ordered MgSn0.5Si0.5N2 (I-4) | mBJ | effective mass of electrons: 0.33 m_e